With HSE06, we obtain for orthorhombic CsPdPu₂S₄ [Cmcm, no. 63] a calculated band gap of 0.0 eV.
Calculations on orthorhombic AgBr₄CsRb [Cmcm, no. 63] with r2SCAN+rVV10 yield a nearest neighbours (Ag–Br) of 2.66 Å, a nearest neighbours (Rb–Br) of 3.49 Å and a nearest neighbours (Cs–Br) of 3.50 Å.
With r2SCAN, we obtain for HfTi2IrAu2Al3 [Amm2] a width of hyperbolic range of 0.00 eV and a mean interband ε2 from 800 to 2500 nm of 34.
Calculations on orthorhombic Rh₅RuSc₆ [Cmmm, no. 65] with r2SCAN yield a width of hyperbolic range of 0.00 eV and a mean interband ε2 from 800 to 2500 nm of 48.
With r2SCAN, we obtain for tetragonal Ca₄Mg₃Zn [P4/mmm, no. 123] a mean interband ε2 from 800 to 2500 nm of 9.4.
Calculations on rhombohedral Ba₂IrNi [R3m, no. 160] with r2SCAN+rVV10 yield an absorption of a small sphere in water (400 to 700 nm) of 17 μm²/μm³ and an absorption of a small sphere in water (700 to 1350 nm) of 6.1 μm²/μm³.
Calculations on tetragonal Al₇Ba₂In [P4̄m2, no. 115] with r2SCAN yield a field gradient Vzz (Ba) of 3.20 ×10²¹ V/m², a field gradient's asymmetry (Ba) of 0.13, a quadrupole coupling size (Ba) of 18.3 MHz, a highest NQR line (Ba) of 9.15 MHz, a field gradient Vzz (In) of -10.5 ×10²¹ V/m² and a field gradient's asymmetry (In) of 0.00.
With r2SCAN, we obtain for monoclinic LiNa₃O₆TeZn [C2, no. 5] a r2SCAN gap without the coupling of 3.13 eV.
With r2SCAN, we obtain for monoclinic Cl₄Ge₃S [Cc, no. 9] a r2SCAN gap without the coupling of 3.02 eV.
With r2SCAN+U+rVV10, we obtain for Sr2CrBr6 [P21/c] an energy above hull of 0.0 meV/atom and a density of 4.45 g/cm³.
With r2SCAN, we obtain for tetragonal AuFeV [I4mm, no. 107] an interband ε2 (3 eV) of 14 and an interband ε2 (5 eV) of 11.
With r2SCAN+U+rVV10, we obtain for trigonal Cl₄CsI₃Mo₃ [P3̄1c, no. 163] an electrons per atom (filled shells, Cs 5p) of 6.0, a band centre from the valence band top (filled shells, Cs 5p) of -7.37 eV, an electrons per atom (filled shells, Mo 4d) of 5.0, a band centre from the valence band top (filled shells, Mo 4d) of -2.46 eV, an electrons per atom (filled shells, I 5p) of 5.5 and a band centre from the valence band top (filled shells, I 5p) of -0.94 eV.
With r2SCAN+rVV10 shifted to the HSE06 gap, we obtain for tetragonal ClGdPo [P4/nmm, no. 129] a refractive index at long wavelengths of 3.14, an electronic permittivity of 9.86, a refractive index at 589 nm of 3.44, a birefringence at long wavelengths of 0.270, a birefringence at 589 nm of 0.289 and an onset of direct absorption at 1 per μm of 1.24 eV.
With r2SCAN, we obtain for La4RuGe3 [Pmm2] a largest spin moment within a sphere of 0.16 μB.
With r2SCAN+U, we obtain for Mn2CrO5 [P2/c] an electron mass (at 16° from a) of 1.2 m_e, an electron mass (at 16° from the normal to the ab plane) of 2.9 m_e and an electron mass (along b) of 5.2 m_e.
With r2SCAN, we obtain for YAg7Zn5 [Imm2] a resistivity times mean free path along worst axis of 14.4 ×10⁻¹⁶ Ω m².
With r2SCAN, we obtain for cubic Al₁₂RhY₄ [Im3̄m, no. 229] a bulk modulus of 90 GPa.
With r2SCAN, we obtain for rhombohedral BrClN₂Sr₄ [R3̄m, no. 166] a mean Bader charge (Sr) of 1.44 e, a mean Bader charge (N) of -2.02 e, a mean Bader charge (Br) of -0.85 e and a mean Bader charge (Cl) of -0.87 e.
Calculations on tetragonal ClScSe [P4₂/mmc, no. 131] with r2SCAN+rVV10 yield a nearest neighbours (Sc–Cl) of 2.50 Å and a nearest neighbours (Sc–Se) of 2.68 Å.
Calculations on tetragonal RuSe [P4/nmm, no. 129] with r2SCAN+rVV10 yield a mean Bader charge (Ru) of 0.20 e and a mean Bader charge (Se) of -0.20 e.
With r2SCAN shifted to the HSE06 gap, we obtain for orthorhombic KLaS₃Zn [Pnma, no. 62] a refractive index at 589 nm (along a) of 2.38, a refractive index at 589 nm (along b) of 2.39 and a refractive index at 589 nm (along c) of 2.34.
With r2SCAN, we obtain for rhombohedral CaSr₂Zn₉ [R3̄m, no. 166] a field gradient Vzz (Sr) of -0.49 ×10²¹ V/m², a field gradient's asymmetry (Sr) of 0.00, a quadrupole coupling size (Sr) of 3.58 MHz, a highest NQR line (Sr) of 0.596 MHz, a field gradient Vzz (Ca) of 1.59 ×10²¹ V/m² and a field gradient's asymmetry (Ca) of 0.00.
Calculations on orthorhombic LaSi [Cmcm, no. 63] with r2SCAN yield a mean Bader charge (La) of 1.22 e and a mean Bader charge (Si) of -1.22 e.
Calculations on monoclinic Ag₃Mg₂Zn₂ [C2/m, no. 12] with r2SCAN yield a mean Bader charge (Mg) of 1.56 e, a mean Bader charge (Ag) of -0.93 e and a mean Bader charge (Zn) of -0.17 e.